Formula, Symmetry, Case, Functional, Density of electronic states g(E) within roughly 0.4 eV on either side of the Fermi level [states/eV per atom], Degree of spin polarisation around EF [%], Largest on-site spin moment [μB], expt.
YFe2, P63/mmc, spins ferromagnetic, r2SCAN meta-GGA, 0.881, -58.10, 2.548, "YFe2 (cubic, Fd-3m): ordered moment = 1.77 μB (for Fe, from net magnetization and neutron Y moment)"